Calculated properties

surface reaction SiH4_ads → SiH3_ads + H_ads on NiSi(010) terminated by both Ni and Si atoms (axis convention b < a < c) by optB88-vdW//rev-vdW-DF2 (remark: not checked against measurements; a pose with a barely broken bond is lower) => reaction energy (each species adsorbed separately) -0.56 eV
the reaction C2H6* → C2H5* + H* on Si-terminated NiSi2(111) by rev-vdW-DF2 => C-H distance in the transition state (breaking bond) 1.47 Å, magnitude of the transition state's imaginary frequency (rigid slab) 1253 cm-1, net Bader charge on the adsorbate in the transition state -0.32 e, zero-point correction to the forward barrier -0.15 eV
c-boron nitride, As at an interstitial site, charge +3, no free-carrier scattering, 1e20 defects/cm³, 300 K, relaxation-time approximation by HSE06 (partly with r2SCAN force constants) + T-matrix and Boltzmann transport (remark: the same calculation in r2SCAN missed its lab check on dopants that give free carriers; the defect's scattering is probably a little low) => phonon frequency (below which 50% of the heat is carried) 4.6 THz, phonon mean free path (below which 50% of the heat is carried) 580 nm
T-phase (P42/nmc) ZrO2 (101) film with 5 layers of metal ions and vacuum on both sides, indexed on a 3.6 × 3.6 × 5.2 Å cell, with 4 × (O replaced by 2 F) on each face per 45 Å² cell by r2SCAN on r2SCAN+rVV10 geometries (remark: not checked against measurements) => energy of the crystal that it was cut from relative to the bulk monoclinic (P21/c) phase 79.8 meV per cation
loss of one F atom from adsorbed SiHF2 to the surface, forming SiHF* and F*, on Si-terminated NbSi2(10-12) by rev-vdW-DF2 (remark: this method missed its lab check) => activation barrier from the adsorbed reactant 0.35 eV
amorphous multicomponent oxide with In, Ga and Zn cations in a mole ratio of 5:1:3, O atom (bonded to 1 In, 1 Ga and 2 Zn; 3.41 Å from the defect) at an O vacancy holding one H (charge +1; as H on metal; the missing O was bonded to 1 Ga and 2 Zn; nearest metals Ga at 1.9 Å, Zn at 2.0 Å, Zn at 2.3 Å, In at 3.0 Å and Ga at 3.4 Å) by r²SCAN (remark: not checked against measurements; a learned potential made the glass; without the cell's charged background, about 0.2 eV higher per unit of positive charge; with the core hole its sign may differ) => initial-state O 1s binding-energy shift (relative to its element's mean in the defect-free film) 0.47 eV, initial-state O 1s binding-energy shift (relative to the same atom without the defect) 0.06 eV
bare W(110), MoCl5 adsorbed on a full inhibitor layer of HCOOH (bound by HCOOH → CHO2* + ½ H2; 7.4 per nm²), 1.48 nm² cell by rev-vdW-DF2//r2SCAN+rVV10 (remark: not checked against measurements) => molecular adsorption energy (negative if bound) -1.68 eV
wurtzite Al0.75Sc0.25N with Zn on 8.33% of the cation sites and Zr on 8.33% of the cation sites, stress-free, one quasi-random Al28Sc12Zr4Zn4N48 cell by r2SCAN+rVV10 => effective coordination number of Zn 3.9, mean bond length of Zn 2.051 Å, effective coordination number of N 3.8, mean bond length of N 1.955 Å
gaseous WSF, name: fluorosulfidotungsten by B2GP-PLYP-D3(BJ)//ωB97X-D3(BJ) (remark: not checked against measurements; spin-contaminated) => vertical ionization energy 9.28 eV, adiabatic ionization energy 8.39 eV
a single Cu adatom on α-cristobalite SiO2(101) with 2.4 OSiMe3 and 2.4 OH per nm², unreacted with the surface by HSE06+D3(BJ)//r2SCAN+rVV10 (remark: the same calculation in r2SCAN+rVV10 missed its lab check; an atom lies within the surface) => binding energy against the free atom (positive if bound) 0.47 eV
tetragonal W5Si3 (pentatungsten trisilicide) (I4/mcm), (100) top surface, current along [001], single crystal with fully diffuse surfaces by r2SCAN + a Boltzmann size-effect model (remark: not checked against measurements; its bulk resistivity comes from a calculation that missed its lab check) => square-wire resistivity at 295 K (5 nm wide) 84.6 μΩ cm, square-wire resistivity at 295 K (10 nm wide) 68.8 μΩ cm, square-wire resistivity at 295 K (20 nm wide) 61.2 μΩ cm
rutile-phase TiO2, (001) film strained 50% of the way to the lattice of IrO2, space group P42/mnm, the ideal rutile cell's axes a ≤ b by LDA (remark: the same calculation in r2SCAN+rVV10 missed its lab check; r2SCAN+rVV10 missed a lab check of how strain shifts anatase's soft mode; undoped rutile TiO2 comes out much too soft) => soft-mode frequency along a 146 cm-1, soft-mode frequency along b 146 cm-1, soft-mode frequency along c 144 cm-1, soft-mode share of the ionic permittivity along a 0.96, soft-mode share of the ionic permittivity along b 0.96, soft-mode share of the ionic permittivity along c 1
a-Si2N2O (NH2: 1.7 nm⁻², OH: 3.4 nm⁻², NH: 3.4 nm⁻²), PH3 adsorbed, 1.18 nm² cell by r2SCAN+rVV10 (remark: not checked against measurements; one patch of a glass that a learned potential made; the slab has a lower form) => molecular adsorption energy (negative if bound) -0.34 eV
the reaction Cu(iPr-amd)* + H* → Cu* + HiPr-amd* on Al-terminated θ-CuAl2(001), HiPr-amd: N,N'-diisopropylacetamidine, iPr-amd: N,N'-diisopropylacetamidinate by rev-vdW-DF2 (remark: this method missed its lab check; the saddle is only one stage's, and another may be higher; DFT didn't follow the whole path) => activation barrier from the separately adsorbed reactants 1.39 eV
sapphire (aluminum oxide), vacancy on the O sublattice, charge -1, spin 1/2, about C1 symmetry by HSE (remark: this charge is never the stable one) => net spin on all the Al atoms 0.69 electrons, net spin on all the O atoms 0.30 electrons
InGaZnO4 quenched into the amorphous state at 3 K ps⁻¹, O atom (bonded to 1 In and 2 Ga; 3.93 Å from the defect) at interstitial H (charge +1; as a hydroxyl; nearest metals Ga at 2.3 Å, In at 2.5 Å, In at 2.8 Å, In at 3.1 Å and Zn at 3.2 Å) by HSE06 on r2SCAN geometries (remark: such values missed their lab check; a learned potential made the glass) => quadrupole coupling C_Q of ¹⁷O 2.55 MHz